crystal & symmetry & theory & calculated density [g/cm3] & mean NN distance [Å] & lattice parameter along the a axis [Å] & c lattice constant [Å] & mean bond length at the Th site for 16-fold coordination [Å] & mean bond length at the Gd site for 16-fold coordination [Å] \\
\hline
Gd₂ThFe₉ & R3m & DFT (PBEsol) & 9.986 & 2.545 & 5.009 & 24.09 & 3.015 & 3.038 \\